DFT results

We ran DFT (LDA) on wurtzite AlN alloyed with Zn and Hf at 4.17% and 4.17% of the cation sites, respectively (single-domain, fully relaxed Al44Zn2Hf2N48 supercell, one special quasi-random structure) (remark: not checked against measurements) and found that its 33 component of the piezoelectric stress tensor e is 1.77 C/m², its 31 component of the piezoelectric stress tensor e is -0.68 C/m², its 15 component of the piezoelectric stress tensor e is -0.36 C/m² and its e31,f is -1.30 C/m². When Ga(iPr)3 adsorbed on α-cristobalite SiO2(101) with 4.9 single silanols per nm² (coverage 0.61 per nm², intact) is calculated with rev-vdW-DF2//r2SCAN+rVV10 (remark: the same calculation in r2SCAN+rVV10 missed its lab check), the adsorption energy (negative if bound) is -0.89 eV. When the point defect P_i in hafnon (hafnium silicate) is calculated with hybrid DFT (HSE06) (remark: a lower state may be missing; an unsure finite-size correction; the host's gap may be too narrow; this method missed its lab check), the ε(3+/5+) − Ev is 2.66 eV and the Ec − ε(3+/5+) is 4.55 eV. When an O atom (bonded to 2 Ga and 1 Zn; 3.45 Å from the defect) at an O vacancy (charge +2; the missing O was bonded to 1 In and 2 Ga; nearest metals Ga at 1.9 Å, Ga at 2.2 Å, In at 2.3 Å, Zn at 2.8 Å and Zn at 2.9 Å) in amorphous InGaZnO4 is calculated with LAK on r2SCAN geometries (remark: such values missed their lab check; a learned potential made the glass), the ¹⁷O NMR quadrupolar coupling parameter C_Q is 4.13 MHz. We ran hybrid DFT (HSE06) on a peroxide O-O bond arising from self-trapping of holes (net charge +2) in the amorphous Ga2O3 network (Fermi level at the conduction band minimum, against the perfect film) (remark: a learned potential made the glass; not checked against measurements, and a related check on crystals missed) and found that its standard deviation over sites at the top of the valence band of the formation energy (charge +2) is 0.43 eV. We ran rev-vdW-DF2//r2SCAN+rVV10 on the reaction HfCp(NMe2)3 → Hf(NMe2)3* + C5H5* (HfCp(NMe2)3 = (cyclopentadienyl)tris(dimethylamido)hafnium) on pristine C54-TiSi2(001) (1.57 nm² periodic slab model) (remark: r2SCAN+rVV10 missed its lab check on barriers; a higher saddle may lie on the way; the slab has a lower form) and found that its transition-state energy relative to the separated reactants is -1.69 eV. When a pair of neutral Sb and W atoms in vacuum (most stable electronic state found, E = 0 for the dissociated atoms) is calculated with scalar-relativistic r2SCAN (remark: not checked against measurements; lacks spin-orbit coupling, which matters here), the E_int at R = 1.1 Å is 189.4 eV, the E_int at R = 1.2 Å is 124.7 eV, the E_int at R = 1.3 Å is 82.52 eV, the E_int at R = 1.4 Å is 54.72 eV, the E_int at R = 1.5 Å is 36.11 eV and the E_int at R = 1.6 Å is 23.02 eV. When In- and Nb-codoped o-ZrO2 (Pca2₁), In at 3.12% and Nb at 3.12% of the cation sublattice (zero stress, one Zr30InNbO64 special quasirandom structure (SQS)) is calculated with r2SCAN+rVV10 (remark: not checked against measurements), the Hill average of the bulk modulus, KH is 206 GPa and the polycrystalline shear modulus in the Hill approximation is 107 GPa. We ran DFT (PBEsol) on the step running along the [001] direction on the (110) facet of silver [Fm-3m, no. 225] (obtained from the unreconstructed stepped (650) surface with single-layer steps and 15.8 Å terraces) (remark: rough, as it depends on the slab's thickness; such dipoles came out smaller than the few measured ones) and found that its dipole moment per step-edge period μ_step (positive for a work function decrease) is 0.057 D. When the point defect Ti_Ga in wurtzite gallium nitride (charge 0, spin 1/2, about Cs symmetry, nucleus: Ga with 4 N at 1.94 to 1.96 Å, 3.23 Å from the atom with the most spin, mean of 2 alike) is calculated with r2SCAN on HSE06 geometries (remark: the isotropic part lacks core polarization; in a test radical the isotropic part was over 25% off the all-electron value), the A_iso(⁶⁹Ga) is 63.0 MHz and the anisotropic part (A∥ − a_iso)/2 of the ⁶⁹Ga hyperfine interaction is 2.39 MHz. When Al–N bond cleavage in [Al(OH)3–NH2]⁻ (a cluster model of AlN in alkaline solution) by aqueous HF2⁻ (1 M etchant, 3 more waters treated explicitly, bond from the metal to the incoming group forms first) is calculated with PBE0-D3(BJ)/SMD//B3LYP-D4 (remark: this method missed its lab check; continuum solvation is poor at so high a charge; the metal has fewer neighbors than in many solids, so may react far more easily than its film; the metal may hold too few waters; ωB97M-V's barriers on metals are below measured ones), the ΔG‡ at 25 °C (maximum rise in G from the reactants or any prior minimum) is 18.9 kJ mol⁻¹ and the log10 of the Eyring rate constant per bond (s⁻¹) at 25 °C and 1 M etchant is 9.5. We ran HISS on the point defect Mn_Zn in zincite (zinc oxide) (total spin moment of 4 μB in the +1 charge state and 5 μB in the 0 charge state) (remark: from an extrapolated curve; such barriers missed their lab check, and real ones can be far lower) and found that its classical barrier for hole capture at charge state 0 (configuration-coordinate diagram) is 0.00 eV. When the recoil ejection of Cl from the surface of Cu(100), with half a layer of Cl in fourfold hollows (c(2×2)) (3.755 eV Cl recoil perpendicular to and away from the surface, outermost site, 4 Cl–Cu surface bonds, cell area 1.01 nm², 0 K, one run) is calculated with r2SCAN molecular dynamics (remark: the fragment may still share charge with the slab where its flight was stopped), the peak magnitude of the restoring force acting on the Cl recoil is 1.70 eV/Å, the upward displacement of the Cl atom at maximum force is 0.67 angstrom, the off-normal flight angle at the point of Cl escape is 0 °, the lateral KE of the ejected Cl as it comes clear is 0.00 eV, the Ek(slab) when the Cl gets clear of the surface is 0.10 eV and the largest displacement of any substrate atom when the chlorine atom breaks free of the surface is 0.15 angstrom. When the aqueous conversion of [Ni(C6H6NO6)(H2O)2]⁻ (octahedral, triplet, ligand bound by 1 amine N and 3 carboxyl O) to [Ni(C6H6NO6)(H2O)]⁻ (square pyramidal, triplet, ligand bound by 1 amine N and 3 carboxyl O) (balanced by liquid water; ligand, in any protonation state: nitrilotriacetate) is calculated with PBE0-D3(BJ)/SMD//B3LYP-D4 with no outer waters (remark: not checked against measurements), the standard Gibbs energy change (ΔG°, 25 °C) is 12.9 kJ mol⁻¹. When the gas-phase ion-pair formation e⁻ + SiH3(dmae) → SiH2(dmae)⁺ + H⁻ + e⁻ (dmae: 2-dimethylaminoethoxo) is calculated with ωB97M-V//ωB97X-D3(BJ) (remark: not checked against measurements), the 0 K thermochemical threshold energy is 7.43 eV. We ran r2SCAN+rVV10//rev-vdW-DF2 on Ru(Me-amd)(CO)2 adsorbed on Ru(0001) (Me-amd: N,N'-dimethylacetamidinate) (remark: the same calculation in rev-vdW-DF2 missed its lab check) and found that its E_f [Ru(s)/CH4(g)/NH3(g)/H2O(g)/H2(g) references] is 5.92 eV. We ran LC-ωPBE-D3(BJ)/SMD//B3LYP-D4 on the aqueous cleavage of the Ge-N bond of Ge(OH)3-NHGeH3 (a cluster model of germanium oxynitride) by HF (1 M etchant, 3 more waters treated explicitly, associative channel) (remark: this method missed its lab check) and found that its ΔG‡ at 25 °C (maximum rise in G from the reactants or any prior minimum) is 42.3 kJ mol⁻¹ and its log10 of the Eyring rate constant per bond (s⁻¹) at 25 °C and 1 M etchant is 5.4. When Al1 Ni1 Zr1 [P-62m, no. 189] (r2SCAN lattice parameters and atomic positions) is calculated with LAK + Boltzmann transport with a constant mean free path (remark: the same calculation in r2SCAN missed its lab check; so anisotropic that a polycrystal's value can lie far from the mean), the ordinary Hall coefficient R0 at 295 K in a weak field parallel to a (negative for electron-like carriers) is 0.415 ×10⁻¹⁰ m³/C, the low-field ordinary RH (295 K, H ∥ c) is 103 ×10⁻¹⁰ m³/C and the direction-averaged initial slope dρ_H/dB of the ordinary Hall resistivity at 295 K (negative if electron-like) is 34.6 ×10⁻¹⁰ m³/C. When a freestanding (100) thin film (t = 1.1 nm) of molybdenum [Im-3m, no. 229] (at 300 K, for charge transport in the [001] direction in a slab of 7 atomic planes) is calculated with DFT (r2SCAN) (remark: not checked against measurements; magnetic here, unlike the bulk, perhaps spuriously; functionals differ widely on its moments), the ballistic electrical conductance per unit width with a rigid -0.2 eV shift of the Fermi level is 13.3 G₀/nm, the ballistic electrical conductance per unit width with a rigid -0.1 eV shift of the Fermi level is 11.8 G₀/nm, the ballistic electrical conductance per unit width with a rigid +0.1 eV shift of the Fermi level is 14.0 G₀/nm and the ballistic electrical conductance per unit width with a rigid +0.2 eV shift of the Fermi level is 14.7 G₀/nm. When ligand loss from Al(CH3CH(CH2)CH3)2I* to give Al(CH3CH(CH2)CH3)I* and CH3CH(CH2)CH3* on aluminum-terminated γ-TiAl(110) is calculated with RPBE//rev-vdW-DF2, the ETS − EIS, with the adsorbed reactant as initial state is 0.00 eV and the TS energy vs. gas-phase reactant is -0.07 eV. When SiH2(NMe2)2 adsorbed on amorphous HfO2 with 6.7 OH per nm² (intact molecule, surface coverage 0.84 nm^-2) is calculated with r2SCAN+rVV10 (remark: one small patch, and a learned potential made the glass), the substrate deformation energy E_def,sub is 0.29 eV, the distortion energy of the adsorbate, E_dist,ads is 0.33 eV, the ΔE_int of the deformed adsorbate and slab is -1.75 eV and the nonlocal dispersion component of E_ads is -0.71 eV. We ran RPBE//rev-vdW-DF2 on Al(C2H5)* → Al* + C2H5* on the Al/Co-terminated CoAl(110) surface and found that its ETS − EIS, with the adsorbed reactant as initial state is 1.71 eV. We ran a collision-limit estimate on PBE0-D3(BJ) on the gas-phase reaction VBr → V + Br (remark: not checked against measurements; a ground state's spin is unsure) and found that its log10(k∞,max/s⁻¹) at 200 °C is -29.3, its log10(k∞,max/s⁻¹) at 300 °C is -21.7 and its log10(k∞,max/s⁻¹) at 400 °C is -16.3. We ran hybrid DFT (HSE06) on monoclinic (P21/c) Hf0.5Zr0.5O2 where Al and Ti occupy 12.5% and 6.25% of the cation sites and compensating vacancies occupy 3.12% of the O sites (zero stress, one Hf13Zr13Al4Ti2O62 special quasirandom structure (SQS)) (remark: not checked against measurements) and found that its pseudocubic short-axis length is 5.084 angstrom, its intermediate edge length of the pseudocubic cell is 5.100 angstrom and its longest edge of the pseudocubic cell is 5.278 angstrom.